Calculated properties

Ca3LaO4(1 0 0) in Pm-3m, cubic | r2SCAN | surface formation energy: 0.61 J/m^2